A (110)-oriented surface of SrNiIn4 (No. 63) (non-spin-polarized) was studied in DFT (PBEsol), where its surface energy γ equals 0.88 J m-2.